{"formula": "Rb3I2", "sg": "No. 155", "xc": "LAK", "theoretical band gap in LAK [eV]": 0.00}